Computed values

With LDA, we obtain for MnCaN2 [P63/mmc, hexagonal] (FM) a magnetization M of 0.7 μB per atom. With HSE06@PBE, we obtain for ZrSiC2 [P3m1, trigonal] a theoretical bandgap energy of 1.6 eV. With SevenNet-0 (machine-learned potential), we obtain for Zr4CP4 [I4/mmm, tetragonal] a volume per atom of 25 Å³/atom. With PET-OMAD-S (machine-learned potential), we obtain for AlAg [R-3m, rhombohedral] (-1.2% (0001) biaxial strain) a volume per atom of 16 Å³/atom. Calculations on an isolated sheet of stannous sulfate with HSE06@PBE yield a theoretical direct gap E_g,dir of 5.574 eV. Calculations on In2CN [R-3m] (on the lattice of Sc2CN) with r2SCAN yield a density of states within about 0.2 eV of the Fermi energy of 0.379 states/eV per atom and an average electron speed at the Fermi level of 5.358 10⁵ m/s. With AM05, we obtain for KMgScN2 [P-4m2] (+0.8% uniaxial strain along [001]) (remark: without LO-TO splitting) a maximum zone-center phonon frequency (no LO-TO splitting) of 507 1/cm. With PBEsol, we obtain for Hf3Si3N8 [Pm, monoclinic] a volume per atom of 13 Å³/atom. With PBEsol, we obtain for SnTiBa2O6 [Fm-3m, cubic] an a of 8.094 Å, a D_calc of 6.729 g cm⁻³ and a mean nearest-neighbour distance of 2.160 Å. With PBEsol, we obtain for V2WHfO8 [Cmm2, orthorhombic] a density of states within about 0.4 eV of the Fermi energy of 0.377 states/eV per atom, a spin polarization near E_F of 57.41 % and a max. atomic spin moment m_s of 1.311 μB. Calculations on Al3Ga2Sb5 [Cm, monoclinic] (-4.5% (001) biaxial strain) with HSE06@PBE yield a theoretical bandgap energy of 0.9 eV. With LDA, we obtain for Cs2HF [R-3m] (+1.2% uniaxial strain along [0001]) (remark: doubtful) a frequency of the lowest Γ-point optical mode (negative values denote imaginary frequencies) of 46.58 1/cm.